| crystal | system | method | remark | lowest single-hop barrier (charge 0, the O-O bond passes to another pair of O) [eV] |
|---|---|---|---|---|
| interstitial O in non-crystalline InGaZnO4 | mean of the values at the individual sites | HISS | a learned potential made the glass; not checked against measurements; it may sooner change its charge at most sites; a lower hop is often missed | 1.64 |